Calculations on LaSeH in #187 with GW (G₀W₀@r2SCAN) (remark: doubtful: the result may have an error that comes from the set-up or the analysis) yield a median optical transition energy of 6.766 eV. Calculations on MgZnGa2Al2O8 in Imm2 (-1% biaxial strain in the (001) plane) with mTASK yield a median optical transition energy of 14.51 eV. With DFT (r2SCAN), we obtain for CuGa4AlTe8 in #111 (under uniaxial strain of +1.5% in the [001] direction) a median optical transition energy of 3.888 eV, an E_strain of 0.836 meV per atom and an applied uniaxial stress (σ > 0 for tension) of 0.598 GPa. With BEEF-vdW, we obtain for BaNiCl6 in #166 a median optical transition energy of 1.365 eV. With DFT-PBEsol, we obtain for Al3GaN4 in Pm-3m a median optical transition energy of 8.700 eV. Calculations on Pb4CdTe5 in #139 with revTPSS yield a median optical transition energy of 2.089 eV. With G0W0+BSE, we obtain for Zn2BiSbO6 in R-3 a median optical transition energy of 6.846 eV. With DFT (r2SCAN), we obtain for Cd2Zn3S4Te in R3m a median optical transition energy of 5.519 eV. With HSE06+BSE, we obtain for NaGaPH in #186 a median optical transition energy of 4.378 eV. With DFT (r2SCAN), we obtain for CuC2N3 in #63 ([001], [100] shear strain component = +3.6%) a median optical transition energy of 5.548 eV. With rev-vdW-DF2, we obtain for ZnSeO4 in #88 a median optical transition energy of 8.292 eV. With DFT (r2SCAN), we obtain for Nb2Os3Sn2 in #160 a median optical transition energy of 2.888 eV. With DFT-PBEsol, we obtain for Sr2ZnWO6 in #87 a median optical transition energy of 7.257 eV. With DFT (r2SCAN), we obtain for Mg2HgBeTe4 in #156 a median optical transition energy of 5.008 eV. With DFT-PBEsol, we obtain for Rb2KNb3O9 in P3m1 a median optical transition energy of 5.473 eV. With DFT (r2SCAN), we obtain for MgB2GeO6 in #148 (under 4 GPa) a median optical transition energy of 13.04 eV. Calculations on InTeO3H in #2 with DFT-PBEsol yield a median optical transition energy of 6.073 eV. Calculations on BiTaO4 in #63 with hybrid DFT (HSE06) yield a median optical transition energy of 8.432 eV. With MS2, we obtain for Y5AgSe8 in #82 ([001], [100] shear strain component = +3.38%) a median optical transition energy of 4.541 eV, an E_strain of 2.386 meV per atom and a shearing stress of 0.975 GPa. Calculations on MoO3-II in #11 ((001)-plane biaxial strain: -0.5%) with rev-vdW-DF2 yield a median optical transition energy of 5.173 eV, an E_strain of 0.525 meV per atom and a mean in-plane stress σ_∥ (positive = tensile) of -1.189 GPa. Calculations on ZnLuAlSe4 in I-4 with DFT-PBEsol yield a median optical transition energy of 5.154 eV. With DFT (r2SCAN), we obtain for Mg4SSe2Te in #39 a median optical transition energy of 6.536 eV and a ΔE relative to the I-42m configuration of 5.850 meV per atom. Calculations on Ag3P11 in #8 ((100)-plane biaxial strain: +2%) with DFT-PBEsol yield a median optical transition energy of 3.529 eV, an E_strain of 5.771 meV per atom and a mean in-plane stress σ_∥ (positive = tensile) of 2.333 GPa. Calculations on YbFCl in #129 with TASK (remark: 4f levels left out) yield a median optical transition energy of 13.13 eV.